Computed values

crystal & space group & functional & mean distance between the ruthenium site and the 3 closest atoms [Å] \\
\hline
Ru2Ta4N3 & No. 12 & DFT-PBEsol & 2.158 \\